{"formula": "amorphous InGaZnO4 (cooled at 3 K/ps)", "case": "O atom (bonded to 1 Ga and 2 Zn; 3.32 Å from the defect) at an O vacancy (charge 0; the missing O was bonded to 2 In and 1 Ga; nearest metals Ga at 1.5 Å, In at 1.8 Å, In at 2.4 Å, Zn at 3.2 Å and Zn at 3.2 Å)", "xc": "HSE06 on r²SCAN geometries", "remark": "such values missed their lab check; a learned potential made the glass", "¹⁷O quadrupolar coupling constant C_Q [MHz]": 3.82}